Computed values

formula & space group & functional & result & experiment \\
\hline
AgReO$_{2}$F$_{4}$ & P-42$_{1}$m & r2SCAN+rVV10 & crystal density 5.73 g cm⁻³; formation energy ΔE$_{cp}$ relative to the most competing phases -5 meV/atom; E$_{coh}$ 4.48 eV atom⁻¹ & - \\
Cs$_{6}$OSe$_{2}$ & Fm-3m & HSE06+D3 & magnetic moment per atom 0.0 Bohr magnetons per atom & - \\
CsRbPdC$_{2}$ & Pmn2$_{1}$ & r2SCAN+rVV10 & calculated direct band gap 1.81 eV & - \\
ZnIn$_{2}$SeS$_{3}$ & P2$_{1}$/m & DFT-r2SCAN & crystal density 4.60 g cm⁻³; E$_{coh}$ 3.32 eV atom⁻¹ & - \\
K$_{2}$TaSbO$_{6}$ & Fm-3m & DFT-r2SCAN & calculated direct band gap 3.40 eV & - \\
Tl$_{2}$Se$_{4}$Cl & C2 & r2SCAN+rVV10 & volume per atom 30 Å³/atom & - \\
SnNbCl$_{7}$ & Cm & r2SCAN+rVV10 with independent particles and HSE06's gap, at long wavelengths & Δn(ω→0) in the IPA 0.071; zero-frequency IPA refractive index n(0) 2.12 & - \\
Li$_{8}$ZrO$_{6}$ & R-3 & DFT-HSE06 & calculated energy band gap 6.7 eV & - \\
Ba$_{2}$IrTaO$_{6}$ & Fm-3m & r2SCAN+rVV10 & volume per atom 13 Å³/atom & - \\
CaSbS$_{2}$Br & Pnma & r2SCAN+rVV10 & magnetic moment per atom 0.0 Bohr magnetons per atom & - \\
BaZnO2 & P3121 & DFT-r2SCAN & max. k_t² 3.2 %; highest longitudinal piezoelectric charge constant 11.4 pC/N; piezoelectric coefficient e$_{33}$ along the direction of its maximum 0.73 C m⁻²; largest thin-film transverse piezoelectric coefficient e31,f 1.14 C m⁻²; maximum piezoelectric voltage constant g$_{33}$ 85.1 mV m/N; highest thin-film figure of merit for energy harvesting (e31,f²/ε) 10.9 GPa & - \\
ThSiTe & I4/mmm & r2SCAN+rVV10 & magnetic moment per atom 0.0 Bohr magnetons per atom & - \\
LiZrCl$_{4}$ & P2/m & HSE06+D3 & formation energy -2.0 eV atom⁻¹ & - \\
CaSi$_{2}$ & Cmmm & DFT-r2SCAN & magnetic moment per atom 0.0 Bohr magnetons per atom & - \\
MgCu$_{2}$Al & P3m1 & r2SCAN, for the best-conducting or the mean polarisation & lowest plasmon resonance energy (max-conductivity or avg. polarization) 14.64 eV & - \\
CsCuO & Cmcm & DFT-r2SCAN & electronic dielectric permittivity ε$_{el}$ (r2SCAN meta-GGA) 3.95 & - \\
AlTaO4 & I41md & DFT-r2SCAN & crystal density 7.30 g cm⁻³; formation energy ΔE$_{cp}$ relative to the most competing phases 42 meV/atom; E$_{coh}$ 6.99 eV atom⁻¹ & AlTaO4 (alumotantite, Pbcn): density = 7.47 g/cm³ \\
Cu$_{2}$ZnBr$_{2}$Cl$_{2}$ & Fmm2 & DFT-HSE06 & calculated energy band gap 3.0 eV & - \\
RbSbB6O12 & R-3c & r2SCAN+rVV10 & magnetic moment per atom 0.0 Bohr magnetons per atom & - \\
YCu$_{2}$Si$_{2}$ & I4/mmm & DFT-r2SCAN & lowest principal value of ρ$_{e}$-ph at room temperature from the r2SCAN functional 9.28 μΩ·cm; resistivity anisotropy ρ$_{max}$/ρ$_{min}$ (r2SCAN) 1.07; electrical resistivity due to phonon scattering at 77 K, calculated with Ziman's formula and the r2SCAN functional 1.22 μΩ·cm; r2SCAN relative temperature coefficient of the electron-phonon resistivity, d(ln ρ)/dT, at room temperature 0.39 % per K; Drude relaxation time at room temperature (r2SCAN) 19.4 fs; r2SCAN plasma frequency 5.10 eV & - \\
BaSnO2 & C2/c & DFT-r2SCAN & DOS effective mass of electrons m$_{de}$ 0.67 m_e; lightest principal electron mass 0.34 m_e; heaviest principal electron mass 1.42 m_e; interband spacing to the next-higher band at the electron band edge 1.18 eV; m*$_{DOS}$,h 2.51 m_e; hole effective mass in the lightest direction 1.33 m_e & - \\
ZnSb$_{2}$O$_{6}$ & P-31m & DFT-r2SCAN & magnetic moment per atom 0.0 Bohr magnetons per atom & - \\
KNa2As & Fm-3m & DFT-r2SCAN & calculated E$_{P}$ at the smallest direct gap 8.34 eV & - \\
Ca$_{7}$MgTi$_{8}$O$_{24}$ & R3 & DFT-r2SCAN & formation energy -3.4 eV atom⁻¹ & - \\